DFT results

Crystal  Space group  System  Theory  Largest spin moment on one atom [μB]
CaCu$_{3}$O$_{4}$  Cmmm  -  DFT-r2SCAN  0.573
O  P42/mnm  at 4.5 GPa  TASK  0.840